Simulation summary

Al4Sb3As (space group P-43m), interstitial O, an ordered alloy, in the growth that favours it most, with chemical potentials relative to the elements of -5.29 eV for O
functional: r²SCAN+rVV10 with HSE06 band edges
remark: a lower state may be missing; the defect may not keep this charge in a larger cell; not checked against measurements
formation energy with Fermi level at valence band top (charge +2): 3.30 eV

ordered Ga0.75Al0.25P (space group P-43m, No. 215), point defect Hf_Al, ordered phase of the alloy, optimal growth conditions for incorporation, chemical potentials of -2.71 eV (Hf) and -1.33 eV (Al) relative to their elemental references
functional: r²SCAN with HSE06 band edges
remark: not checked against measurements
formation energy with Fermi level at valence band top (charge +1): 1.25 eV
formation energy with Fermi level at valence band top (charge 0): 2.92 eV
formation energy with Fermi level at valence band top (charge -1): 5.05 eV
formation energy with Fermi level in mid gap: 2.39 eV

ordered In0.5Al0.5P (space group P-4m2, No. 115), point defect Co_Al, dopant-favourable growth limit, (Δμ_Co, Δμ_Al) = (-0.38, -0.83) eV with respect to the elements
functional: r²SCAN with HSE06 band edges
remark: not checked against measurements
formation energy with Fermi level at valence band top (charge 0): 1.96 eV
formation energy with Fermi level at valence band top (charge -1): 2.48 eV
formation energy with Fermi level at valence band top (charge -2): 4.66 eV
formation energy with Fermi level in mid gap: 1.35 eV

BiSbTe3 (space group P2/m, No. 10), point defect Mg_Bi, ordered phase of the alloy, optimal growth conditions for incorporation, chemical potentials of -1.96 eV (Mg) and -0.54 eV (Bi) relative to their elemental references
functional: r²SCAN+rVV10 with HSE06 band edges
remark: an unsure finite-size correction; not checked against measurements
formation energy with Fermi level at valence band top (charge -1): 0.34 eV
formation energy with Fermi level in mid gap: 0.04 eV

B1 PbSe, point defect Ga_Pb, dopant-favourable growth limit, (Δμ_Ga, Δμ_Pb) = (-0.02, 0) eV with respect to the elements
functional: r²SCAN+rVV10 with HSE06 band edges
remark: not checked against measurements
formation energy with Fermi level at valence band top (charge +1): 0.51 eV
formation energy with Fermi level at valence band top (charge 0): 1.22 eV
formation energy with Fermi level at valence band top (charge -1): 1.38 eV
formation energy with Fermi level in mid gap: 0.87 eV

rhombohedral YOF (space group R-3m, No. 166), point defect As_O, dopant-favourable growth limit, (Δμ_As, Δμ_O) = (0, -4.19) eV with respect to the elements
functional: r²SCAN with HSE06 band edges
remark: an unsure finite-size correction; not checked against measurements
formation energy with Fermi level at valence band top (charge +7): -10.82 eV
formation energy with Fermi level at valence band top (charge +6): -9.15 eV
formation energy with Fermi level at valence band top (charge +5): -8.92 eV
formation energy with Fermi level at valence band top (charge +4): -6.00 eV

ordered Mg0.25Zn0.75Se (space group P-43m, No. 215), point defect Al_i, ordered alloy, chemical potentials referenced to the elemental phases
functional: HSE06
remark: a lower state may be missing; the guest may have taken a host atom's site; not checked against measurements
formation energy with Fermi level at valence band top (charge +1): 0.96 eV

Ga7AlAs8 (space group F-43m), Ir on Ga's site, an ordered alloy, on the 4a site with 4 As neighbours at a mean 2.46 Å, in the growth that favours it most, with chemical potentials relative to the elements of -1.11 eV for Ir and -0.62 eV for Ga
functional: r²SCAN with HSE06 band edges
remark: not checked against measurements
formation energy with Fermi level at valence band top (charge +2): 2.07 eV
formation energy with Fermi level at valence band top (charge +1): 2.22 eV
formation energy with Fermi level at valence band top (charge 0): 2.93 eV
formation energy with Fermi level at valence band top (charge -1): 3.89 eV
formation energy with Fermi level at valence band top (charge -2): 5.38 eV
formation energy with Fermi level in mid gap: 2.93 eV

alpha-Bi2Se3, point defect N_Se, Wyckoff 6c, CN = 3 (Bi), d_avg = 2.85 Å, growth conditions minimizing the formation energy, with μ_N − μ_N(element) = -1.03 eV and μ_Se − μ_Se(element) = -0.73 eV
functional: r²SCAN+rVV10 with HSE06 band edges
remark: not checked against measurements
formation energy with Fermi level at valence band top (charge +5): 3.82 eV
formation energy with Fermi level at valence band top (charge -1): 3.56 eV
formation energy with Fermi level in mid gap: 3.16 eV

ordered InAs0.25P0.75 (space group P-43m, No. 215), point defect I_P, ordered phase of the alloy, optimal growth conditions for incorporation, chemical potentials of -1.06 eV (I) and -0.7 eV (P) relative to their elemental references
functional: r²SCAN+rVV10 with HSE06 band edges + a hydrogenic model with r²SCAN's band mass
remark: not converged with the cell's size; not checked against measurements
formation energy with Fermi level at valence band top (charge +1): 0.84 eV
formation energy with Fermi level at valence band top (charge 0): 1.98 eV

ordered Ga0.5Al0.5Sb (space group P-4m2, No. 115), point defect Zn_Ga, ordered phase of the alloy, optimal growth conditions for incorporation, chemical potentials of 0 eV (Zn) and -0.3 eV (Ga) relative to their elemental references
functional: r²SCAN+rVV10 with HSE06 band edges
remark: not checked against measurements
formation energy with Fermi level at valence band top (charge -1): 0.54 eV
formation energy with Fermi level in mid gap: -0.01 eV

rhombohedral TiBaO3, point defect Mo_Ba, dopant-favourable growth limit, (Δμ_Mo, Δμ_Ba) = (0, -3.61) eV with respect to the elements
functional: r²SCAN with HSE06 band edges
remark: not checked against measurements
formation energy with Fermi level at valence band top (charge +4): -7.38 eV
formation energy with Fermi level at valence band top (charge +3): -5.32 eV
formation energy with Fermi level at valence band top (charge +2): -3.11 eV
formation energy with Fermi level at valence band top (charge +1): -0.44 eV
formation energy with Fermi level in mid gap: 0.54 eV

normal spinel Al2MgO4, point defect W_Mg, dopant-favourable growth limit, (Δμ_W, Δμ_Mg) = (0, -3.01) eV with respect to the elements
functional: r²SCAN with HSE06 band edges
remark: an unsure finite-size correction; not checked against measurements
formation energy with Fermi level at valence band top (charge +4): -8.14 eV
formation energy with Fermi level at valence band top (charge +3): -6.33 eV
formation energy with Fermi level at valence band top (charge -3): 26.88 eV

alpha-Ga2O3 (space group R-3c, No. 167), point defect Pt_i, at the chemical-potential limit giving the lowest formation energy, Δμ(Pt) = 0 eV (elemental reference)
functional: r²SCAN with HSE06 band edges
remark: a lower state may be missing; an unsure finite-size correction; the guest may have taken a host atom's site; not checked against measurements
formation energy with Fermi level at valence band top (charge +4): -4.27 eV
formation energy with Fermi level in mid gap: 5.00 eV

zincblende AlP, point defect Li_i, at the chemical-potential limit giving the lowest formation energy, Δμ(Li) = -0.73 eV (elemental reference)
functional: r²SCAN with HSE06 band edges
remark: a lower state may be missing; not checked against measurements
formation energy with Fermi level at valence band top (charge +1): -1.05 eV
formation energy with Fermi level in mid gap: 0.09 eV

3R-MoS2, point defect Hf_Mo, chemical potentials referenced to the elemental phases
functional: HSE06
remark: a hybrid suits this metal reservoir poorly; not checked against measurements
formation energy with Fermi level at valence band top (charge -2): 0.11 eV

Ge4Se3S (space group P-1), P on S's site, an ordered alloy, in the growth that favours it most, with chemical potentials relative to the elements of -0.09 eV for P and -0.6 eV for S
functional: r²SCAN+rVV10 with HSE06 band edges + a hydrogenic model with r²SCAN's band mass
remark: not checked against measurements
formation energy with Fermi level at valence band top (charge 0): 1.08 eV

2H-MoSe2, point defect Gd_Mo, growth conditions Δμ_Gd = 0 eV and Δμ_Mo = 0 eV, measured from the elemental solids or gases
functional: r²SCAN+rVV10 with HSE06 band edges
remark: the guest's 4f shell is frozen; not checked against measurements
formation energy with Fermi level at valence band top (charge +1): 0.45 eV
formation energy with Fermi level at valence band top (charge 0): 0.33 eV
formation energy with Fermi level at valence band top (charge -1): 0.67 eV
formation energy with Fermi level at valence band top (charge -2): 1.42 eV
formation energy with Fermi level at valence band top (charge -3): 2.67 eV
formation energy with Fermi level in mid gap: -0.03 eV

alpha-quartz GeO2 (space group P3_121, No. 152), point defect Au_i, at the chemical-potential limit giving the lowest formation energy, Δμ(Au) = 0 eV (elemental reference)
functional: r²SCAN with HSE06 band edges
remark: a lower state may be missing; not checked against measurements
formation energy with Fermi level at valence band top (charge +1): -0.69 eV
formation energy with Fermi level at valence band top (charge 0): 4.07 eV
formation energy with Fermi level at valence band top (charge -1): 8.09 eV
formation energy with Fermi level in mid gap: 2.05 eV

HfSiO4 (space group I41/amd), interstitial Mn, in the growth that favours it most, with chemical potentials relative to the elements of -0.03 eV for Mn
functional: r²SCAN with HSE06 band edges
remark: a lower state may be missing; an unsure finite-size correction; not checked against measurements
formation energy with Fermi level at valence band top (charge +4): -7.32 eV
formation energy with Fermi level at valence band top (charge +3): -6.23 eV

MgZnSe2 (space group P-4m2), Bi on Zn's site, an ordered alloy, in the growth that favours it most, with chemical potentials relative to the elements of 0 eV for Bi and -0.93 eV for Zn
functional: r²SCAN+rVV10 with HSE06 band edges + a polaron self-interaction correction
remark: not checked against measurements
formation energy with Fermi level at valence band top (charge 0): 1.50 eV

InAl3P4 (space group P-43m), interstitial Ag, an ordered alloy, in the growth that favours it most, with chemical potentials relative to the elements of 0 eV for Ag
functional: r²SCAN with HSE06 band edges + a hydrogenic model with r²SCAN's band mass
remark: a lower state may be missing; not checked against measurements
formation energy with Fermi level at valence band top (charge 0): 2.97 eV

bixbyite Sc2O3, point defect Pd_i, at the chemical-potential limit giving the lowest formation energy, Δμ(Pd) = 0 eV (elemental reference)
functional: r²SCAN with HSE06 band edges
remark: a lower state may be missing; not checked against measurements
formation energy with Fermi level at valence band top (charge +2): -0.50 eV
formation energy with Fermi level at valence band top (charge +1): 1.79 eV
formation energy with Fermi level at valence band top (charge 0): 4.68 eV
formation energy with Fermi level in mid gap: 4.63 eV

zinc-blende CdTe (space group F-43m), S on Te's site, in the growth that favours it most, with chemical potentials relative to the elements of -1.57 eV for S and -1.03 eV for Te
functional: r²SCAN+rVV10 with HSE06 band edges
remark: not checked against measurements
formation energy with Fermi level at valence band top (charge 0): 0.23 eV
formation energy with Fermi level in mid gap: 0.23 eV